| Crystal | Symmetry | Theory | Electronic DOS at the Fermi energy [per eV per atom] |
|---|---|---|---|
| La-Cu-In compound La$_6$CuIn$_3$ | No. 58 | r²SCAN | 0.60 |
| ThFe2Ge2 | I4/mmm | r²SCAN | 0.36 |
| yttrium hafnium nickel phosphide YHfNi$_2$P$_2$ | No. 194 | r²SCAN | 0.40 |
| zirconium indium nitride Zr$_4$InN | No. 10 | r²SCAN | 0.56 |
| barium copper phosphide BaCu$_8$P$_4$ | No. 87 | r²SCAN | 0.29 |
| Dy2Ni12As7 | P-6 | r²SCAN | 0.51 |
| barium uranium beryllium phosphide Ba$_2$UBe$_2$P$_4$ | No. 12 | r²SCAN | 0.16 |
| Sr-Pt-Au compound Sr$_6$PtAu$_2$ | No. 58 | r²SCAN | 0.36 |
| Nb-Fe-Pt compound NbFe$_4$Pt$_5$ | No. 123 | r²SCAN | 0.62 |
| YbNi2B2C | I4/mmm | r²SCAN | 0.45 |
| V2MoFe | P4/mmm | r²SCAN | 0.62 |
| Sc4Co2In5 | P2/m | r²SCAN | 0.42 |
| TbNi2Si2 | I4/mmm | r²SCAN | 0.60 |
| Sr-Zn-Al compound Sr$_3$Zn$_2$Al$_9$ | No. 71 | r²SCAN | 0.34 |
| ErRu2Ge2 | I4/mmm | r²SCAN | 0.43 |
| titanium copper antimonide Ti$_2$CuSb$_3$ | No. 115 | r²SCAN | 0.61 |
| ZrPd3 | Pm-3m | r²SCAN | 0.25 |
| In2TiTa2Se6 | C2/m | r2SCAN+rVV10 | 0.32 |
| Ba-Sr-Al compound BaSr$_2$Al$_6$ | No. 191 | r²SCAN | 0.48 |
| YSbS | No. 139 | r²SCAN | 0.084 |
| Mg2Ir2Si3 | C2/m | r²SCAN | 0.24 |
| cesium potassium bismuth oxide CsKBiO$_3$ | No. 15 | r²SCAN | 0.18 |
| radium americium rhenium oxide Ra$_2$AmReO$_6$ | No. 225 | r²SCAN | 0.23 |
| Ta-V-Ga compound TaV$_2$Ga$_2$ | No. 127 | r²SCAN | 0.39 |
| Sr-Rh-Cu compound Sr$_2$RhCu | No. 160 | r2SCAN+rVV10 | 0.59 |
| Ba-Mg-Ag-In compound Ba$_2$MgAg$_6$In | No. 12 | r²SCAN | 0.46 |
| MgZr6Zn23 | Fm-3m | r²SCAN | 0.25 |
| alpha″-Fe$_8$N | - | r²SCAN | 0.36 |
| MnRbOSe | No. 59 | r²SCAN | 0.12 |
| yttrium chromium carbide Y$_{12}$Cr$_5$C$_{15}$ | No. 189 | r²SCAN | 0.21 |
| Pd$_8$AsP$_2$ | No. 12 | r²SCAN | 0.31 |
| Li-Rh-Cu compound LiRhCu$_6$ | No. 187 | r²SCAN | 0.43 |